## CdHgSe2 (P3m1), at 1 GPa
PBE results
volume change: -2.143 %

## Hf2Zr3O10 (R-3m), at 2.5 GPa
PBE results
volume change: -1.005 %

## CNbSiTa (R3m), at 10 GPa
r2SCAN results
volume change: -4.406 %

## CGe3Si2Sn2 (R3m), at 2 GPa
r2SCAN results
volume change: -2.625 %